Calculated properties

According to a mean-field microkinetic model on RPBE//rev-vdW-DF2 (worse than guessing on published processes), thermal ALD of Pt on Pt(111) from PtF6, then H2O (doses: 10 Pa for 2 s then 100 Pa for 10 s, with 5 s purges) (remark: this model missed its lab check; saturation is unsure, as dense layers rebuild the surface; etching; that may be false, as this functional puts deposition too far uphill) has a net growth per cycle of platinum at a deposition temperature of 200 °C of -3.2 atoms/nm², a net growth per cycle of platinum at a deposition temperature of 300 °C of -210 atoms/nm² and a net growth per cycle of platinum at a deposition temperature of 400 °C of -47000 atoms/nm².
At the optB88-vdW//rev-vdW-DF2 level, the reaction CH3F* → CH3* + F* on Hf/N-terminated HfN(100) (remark: the same calculation in rev-vdW-DF2 missed its lab check; a structure isn't fully relaxed) shows an Ea from the adsorbed reactant of 0.28 eV and an Ea,app (from the gas-phase reactant) of -0.27 eV.
At the PBEsol level, Gd-substituted polar orthorhombic HfO₂ with Gd on 6.25% of cation sites and 1.56% of the O sites vacant to compensate it ((111) film at -2% biaxial strain, one quasi-random Hf30Gd2O63 cell, uniform polarization reversal through the tetragonal structure) (remark: not checked against measurements) shows a transition-state energy for polarization switching, relative to the initial polar state of 55.1 meV per formula unit, an energy of the switched state referenced to the as-built state, dopants staying on the same sites of 25.2 meV per formula unit and a switched charge density along c divided by two (Ps) of 52.2 μC/cm2.
At the r2SCAN+rVV10 level, the band of the O-H stretch of hydrogen-bonded OH bonded to Sn (one mode per cell) at the reacting site after the step O-SnMe3* + H2O → O-SnMe2(OH)* + CH4 (earlier: SnMe4 binds at O-H and loses Me as CH4) on amorphous InGaZnO₄ surface model (OH coverage = 6.9 nm⁻²) (1.2 nm² cell) (remark: such values missed their lab check in r2SCAN+rVV10; one small patch, and a learned potential made the glass; the product may have lower forms) shows a harmonic vibrational frequency of 3417 cm-1 and a harmonic band position after H → D exchange of 2490 cm-1.
At the LAK on r2SCAN geometries level, an O atom (bonded to 1 In, 1 Ga and 1 Zn; 3.54 Å from the defect) at an O vacancy (charge +2; the missing O was bonded to 2 In, 1 Ga and 1 Zn; nearest metals In at 2.3 Å, In at 2.5 Å, Ga at 2.5 Å, Zn at 2.5 Å and In at 3.3 Å) in amorphous In-Ga-Zn-O (In:Ga:Zn = 1:2:1) (remark: such values missed their lab check; a learned potential made the glass) shows a ¹⁷O quadrupole coupling C_Q (eQV_zz/h) of 3.34 MHz.
According to PBEsol, V at the Mo/SiO₂ coincidence phase boundary, (110) plane of Mo against the O-terminated (0001) plane of α-quartz SiO₂ (one solute atom per 1.19 nm², matched at 17:6 surface cells, rotated by 4.7°, SiO2 strained by -0.9% and -4.3%) (remark: the same calculation in r2SCAN missed its lab check; an idealized interface, with no sites tried inside the SiO2; the partner has distorted; the conductor would break within itself first; the fracture surfaces are metastable; the bare oxygen-rich face may have a lower form) has a solute-induced change in the work of separation per solute atom in the Rice-Wang model, solute on the Mo side after fracture (negative = embrittling) of 0.48 eV.
At the r2SCAN + T-matrix and Boltzmann transport level, Y on B's site in zinc-blende BP (F-43m) (charge +2, Y relaxed off the site, no free-carrier scattering, 1e20 defects/cm³, 300 K, relaxation-time approximation) (remark: this method missed its lab check on dopants that give free carriers; rough, as its electronic state depends on the k-points; rough, as an atom is too loosely held to be harmonic; sensitive to a small gap between the defect's levels; its structure depends on the supercell's size) shows a phonon frequency at 50% thermal conductivity accumulation of 5.5 THz and a mean free path below which phonons carry 50% of the heat of 74 nm.
At the optB86b-vdW level, a 6-layer stack of MoS2 in AbA BcB AbA CaC AbA BcB stacking (sites lettered from the bottom, anions in capitals) (remark: not checked against measurements; this method probably binds layers somewhat too strongly) shows an interlayer binding energy Eb per interface of 25.23 meV/Å².